DFT results

| compound | symmetry | method | remark | density of states within about 0.2 eV of the Fermi energy [states/eV per atom] |
|---|---|---|---|---|
| BaSrPd2Zn2 | P-3m1 | DFT-r2SCAN | doubtful | 0.466 |